near-interface Ge dangling-bond defect backed by one Ge and two Si at SiO2 on relaxed Si0.5Ge0.5(001), 1.4 Å into the Si0.5Ge0.5 from interface 1, total charge +1, reaction: Ge-H → bare Ge + H in a nearby bond | DFT (r2SCAN) (remark: one path at one site in one model; the same calculation in HSE06 missed its lab check) | energy of the transition state relative to the neutral passivated site alone and a hole at the valence edge of Si0.5Ge0.5: 2.31 eV | energy of the final state relative to the neutral passivated site alone and a hole at the valence edge of Si0.5Ge0.5: 1.83 eV
gas-phase ion-pair formation e⁻ + CoCp(NMe3) → CoCp⁻ + NMe3⁺ + e⁻ | ωB97M-V//ωB97X-D3(BJ) (remark: not checked against measurements; a structure keeps a stray imaginary mode) | thermochemical threshold energy at 0 K: 8.44 eV
tmm adsorbed on Al/Cu-terminated η2-CuAl(001) (axes b < c < a), tmm: trimethylenemethane | r²SCAN+rVV10//rev-vdW-DF2 (remark: the same calculation in rev-vdW-DF2 missed its lab check) | formation energy (against CH4(g) and H2(g)): 2.68 eV
amorphous InGaZnO4, O atom (bonded to 2 In and 1 Ga; 2.90 Å from the defect) at an O vacancy (charge +2; the missing O was bonded to 1 In, 1 Ga and 2 Zn; nearest metals Zn at 1.9 Å, Ga at 2.0 Å, Zn at 2.4 Å, In at 2.5 Å and Ga at 3.2 Å) | DFT (r2SCAN) (remark: such values missed their lab check; a learned potential made the glass) | quadrupole coupling C_Q of ¹⁷O: 6.02 MHz | field-gradient asymmetry η: 0.35